First-principles data

At the r2SCAN level, MgZnO2 (P3m1, trigonal) ((0001) in-plane biaxial strain of +1.5%) (remark: doubtful: it includes the strain energy of another functional's geometry) shows a strain energy of 8.686 meV per atom.
According to PBEsol, Co2GeSi (P2_1, monoclinic) (+1.5% uniaxial deformation along [100], cell otherwise fixed) has a strain energy of 2.512 meV per atom and a uniaxial stress (+ tensile, − compressive) of 4.736 GPa.
At the CHGNet 0.3.0 (machine-learned potential) level, ZrHfTi2O8 (P-1, triclinic) (+2% equibiaxial strain in (001), other strain components zero) shows a strain energy of 12.61 meV per atom and an average in-plane stress (σ_xx + σ_yy)/2 (tensile > 0) of 8.289 GPa.
According to PBEsol, InAl7N8 (Cm, monoclinic) (+1.6% [100] uniaxial strain) has a strain energy of 2.462 meV per atom and a uniaxial stress (+ tensile, − compressive) of 4.600 GPa.